Within DFT-r2SCAN, Sn3Ni2Ca (C2/m, no. 12) is found to have a volume per atom of 20.4 Å3/atom.

Gd2Ge2O7 (P1, no. 1) was studied in DFT-r2SCAN, where its compression modulus equals 125 GPa.

Co2NbIn (Fm-3m) was studied in r²SCAN + spin-orbit coupling, where its orbital moment per Co atom (M ∥ a) equals 0.038 μ_B and its orbital moment per Nb atom (M ∥ a) equals -0.005 μ_B.

Within r²SCAN+rVV10, SnLa8Sb5 (I-4, no. 82) is found to have a ΔHf of -1.27 eV/atom.

Within DFT-HSE06, HfCu2Cs2S4 (C2/m, no. 12) is found to have a computed electronic band gap of 1.03 eV.

Within DFT-r2SCAN, TiNb6Mo3 (P21/m) is found to have a n(Ti 3d) per atom summed over filled states of 2.8, a barycentre of the filled part of the Ti 3d band referenced to the Fermi energy of -1.23 eV, a n(Nb 4d) per atom summed over filled states of 4.2, a barycentre of the filled part of the Nb 4d band referenced to the Fermi energy of -1.88 eV, a n(Mo 4d) per atom summed over filled states of 5.3 and a barycentre of the filled part of the Mo 4d band referenced to the Fermi energy of -1.97 eV.

Within DFT-r2SCAN, Zn5Mg4Sc (P4/mmm, no. 123) is found to have an ωp of 5.92 eV, a r.m.s. Fermi speed of 8.25 ×10⁵ m/s, a product of electrical resistivity ρ and carrier mean free path λ of 12.6 ×10⁻¹⁶ Ω m², a lowest free-carrier plasma energy of 5.48 eV, a largest intraband plasma frequency of 6.13 eV and a resistivity scaling figure of merit ρλ for the best axis of 12.5 ×10⁻¹⁶ Ω m².

Within DFT-r2SCAN, Au2Ag3La3 (P-62m, no. 189) is found to have a Bader volume averaged over La sites of 23.0 Å3, a Bader volume averaged over Ag sites of 26.4 Å3 and a Bader volume averaged over Au sites of 28.0 Å3.

GaLi3Rb2O4 (Ibam, no. 72) was studied in DFT-r2SCAN, where its n(Rb 4p) per atom summed over filled states equals 5.9, its VBM-referenced center of mass of the occupied Rb 4p partial DOS equals -9.88 eV, its n(Ga 4s) per atom summed over filled states equals 0.5, its VBM-referenced center of mass of the occupied Ga 4s partial DOS equals -4.36 eV, its n(Ga 4p) per atom summed over filled states equals 0.9 and its VBM-referenced center of mass of the occupied Ga 4p partial DOS equals -2.31 eV.

Within r²SCAN+rVV10, C18H16CoN6O2S2 (P-1) is found to have a Bader volume averaged over Co sites of 9.2 Å3, a Bader volume averaged over C sites of 9.1 Å3, a Bader volume averaged over O sites of 15.8 Å3, a Bader volume averaged over N sites of 13.5 Å3, a Bader volume averaged over H sites of 6.0 Å3 and a Bader volume averaged over S sites of 31.8 Å3.

PuPO4F (Pnma, no. 62) was studied in r²SCAN shifted to the HSE06 gap, where its refractive index for 589 nm light polarised parallel to the a-axis equals 1.87, its index of refraction along b at a wavelength of 589 nm equals 1.88 and its index of refraction for c-polarized light (589 nm) equals 1.99.

Within DFT-r2SCAN, Y6As3P2Se (C2/m, no. 12) is found to have an imaginary dielectric function ε2 (interband only) at 0.5 eV of 0.74, an imaginary dielectric function ε2 (interband only) at 0.75 eV of 0.23, an imaginary dielectric function ε2 (interband only) at 1 eV of 0.19, an imaginary dielectric function ε2 (interband only) at 1.25 eV of 0.24, an imaginary dielectric function ε2 (interband only) at 1.5 eV of 1.5 and an imaginary dielectric function ε2 (interband only) at 2 eV of 7.2.

Within DFT-r2SCAN, Ti5Ge2Sb2 (Cmce) is found to have a Vzz at the Ge nucleus of 6.18 ×10²¹ V/m², an asymmetry parameter of the electric field gradient at Ge of 0.11, a size of the Ge NMR quadrupolar coupling CQ of 29.3 MHz, a highest pure quadrupole resonance frequency of germanium of 4.88 MHz, a Vzz at the Sb nucleus of 8.66 ×10²¹ V/m² and an asymmetry parameter of the electric field gradient at Sb of 0.69.

Within r²SCAN+rVV10, Ca2Ge2Bi (P4/mbm, no. 127) is found to have a computed electronic band gap of 0.00 eV.

Within r²SCAN+rVV10, In2MnBiS6 (P2_1/m, no. 11) is found to have a Bader volume averaged over Bi sites of 22.8 Å3, a Bader volume averaged over Mn sites of 12.1 Å3, a Bader volume averaged over In sites of 15.1 Å3 and a Bader volume averaged over S sites of 28.1 Å3.

Within r²SCAN + spin-orbit coupling, K5AtO6 (C2/m, no. 12) is found to have an energy separation of the spin-split valence bands of 0.00 meV, a VB spin-splitting coefficient α of 0.00 eV Å, a CB spin splitting of 0.00 meV and a spin-splitting coefficient α for conduction electrons of 0.00 eV Å.

Within DFT-r2SCAN, ScNbAs2 (R3m) is found to have a n(Sc 3d) per atom summed over filled states of 1.9, a barycentre of the filled part of the Sc 3d band referenced to the Fermi energy of -3.19 eV, a n(Nb 4d) per atom summed over filled states of 4.3, a barycentre of the filled part of the Nb 4d band referenced to the Fermi energy of -2.91 eV, a n(As 4s) per atom summed over filled states of 1.5 and a barycentre of the filled part of the As 4s band referenced to the Fermi energy of -11.78 eV.

Within r²SCAN+rVV10, yellow-phase SnCsI3 is found to have a C11 of 21.6 GPa, a C12 of 12.8 GPa, a C13 of 11.9 GPa, a C22 of 24.9 GPa, a C23 of 11.3 GPa and a C33 of 27.1 GPa.

Hf6Zr2N (Fm-3m) was studied in DFT-r2SCAN, where its imaginary dielectric function ε2 (interband only) at 0.5 eV equals 38, its imaginary dielectric function ε2 (interband only) at 0.75 eV equals 31, its imaginary dielectric function ε2 (interband only) at 1 eV equals 46, its imaginary dielectric function ε2 (interband only) at 1.25 eV equals 44, its imaginary dielectric function ε2 (interband only) at 1.5 eV equals 28 and its imaginary dielectric function ε2 (interband only) at 2 eV equals 19.

Cm2SnI2 (P-3m1) was studied in r²SCAN+rVV10, where its M_tot equals 0.00 μB per formula unit.

PtY6Se5 (C2/m, no. 12) was studied in DFT-r2SCAN, where its imaginary dielectric function ε2 (interband only) at 0.5 eV equals 43, its imaginary dielectric function ε2 (interband only) at 0.75 eV equals 29, its imaginary dielectric function ε2 (interband only) at 1 eV equals 21, its imaginary dielectric function ε2 (interband only) at 1.25 eV equals 16, its imaginary dielectric function ε2 (interband only) at 1.5 eV equals 14 and its imaginary dielectric function ε2 (interband only) at 2 eV equals 7.6.

Within DFT-r2SCAN, FeMn2 (Cmcm, no. 63) is found to have a logarithmic volume derivative of the magnetic moment of 0.72 and a bulk modulus of 89.1 GPa.

WMnP2 (P63/mmc) was studied in DFT-r2SCAN, where its average imaginary part of the interband relative permittivity (800–2500 nm) equals 32.

Au2GdLi (P6_3/mmc, no. 194) was studied in DFT-r2SCAN, where its density of states at the Fermi level equals 0.52 per eV per atom.

Within DFT-HSE06, ThNaCsO3 (P2_1/m, no. 11) is found to have a computed lowest direct bandgap of 4.34 eV, a computed Eg (with SOC) of 4.05 eV and a computed minimum vertical band gap in the presence of SOC of 4.08 eV.

Within DFT-r2SCAN, NiRh6Ir5 (Cmmm) is found to have an ωp of 5.83 eV, a r.m.s. Fermi speed of 4.19 ×10⁵ m/s, a product of electrical resistivity ρ and carrier mean free path λ of 6.73 ×10⁻¹⁶ Ω m², a lowest free-carrier plasma energy of 5.77 eV, a largest intraband plasma frequency of 5.89 eV and a resistivity scaling figure of merit ρλ for the best axis of 6.70 ×10⁻¹⁶ Ω m².

Within r²SCAN + spin-orbit coupling, RhCrCaP2 (I-4m2, no. 119) is found to have a MAE/V of 0.24 MJ/m³ and an E_MCA of 0.12 meV per magnetic atom.

Within r²SCAN+rVV10 shifted to the HSE06 gap, AlCl4 (C2/m, no. 12) is found to have a photon energy at which the direct absorption coefficient reaches 1 μm⁻¹ of 4.98 eV, a computed absorption threshold measured from the band-gap energy of 0.87 eV, a photon energy at which the direct absorption coefficient reaches 10 μm⁻¹ of 7.98 eV, a direct contribution to the absorption coefficient at 589 nm of 0.00 per μm and an ideal solar conversion efficiency of a 0.5 micron thick PV cell without phonon-assisted absorption of 0.0 %.

IrRhCa2N2 (Pmmm, no. 47) was studied in DFT-r2SCAN, where its width of the hyperbolic region equals 0.21 eV and its average imaginary part of the interband relative permittivity (800–2500 nm) equals 18.

CoZn2F6 (R3, no. 146) was studied in DFT-HSE06, where its computed lowest direct bandgap equals 4.47 eV.

SrAlNbO5 (C2/c) was studied in r²SCAN shifted to the HSE06 gap, where its index of refraction along b at a wavelength of 589 nm equals 1.97, its refractive index (589 nm, nearly ⊥ bc plane) equals 1.98 and its n(589 nm) at 5° from c equals 2.02.

Within DFT-r2SCAN, Sr2F5 (Ibam, no. 72) is found to have a density of states at the Fermi level of 0.095 per eV per atom.